formula	space group	system	method	remark	calculated Eg^dir [eV]
Be3MgGe4P8	C2, monoclinic	-	DFT (PBEsol)	-	0.991
CuIrS4	P2/m, monoclinic	-	r2SCAN+D3(BJ)-ATM+SOC	doubtful: the gap is so narrow that the bands may be crossed or inverted	0.689
SnMg6SSe6	R3m, rhombohedral	-	hybrid DFT (HSE06)	-	2.294
Bi6S2Te7	C2/m	-4.5% biaxial strain in the (100) plane	rev-vdW-DF2	-	0.548